Calculated properties

Within AM05, V6GeSi [Pm-3] (6 GPa) is found to have a volume of 12.4 Å³ per atom.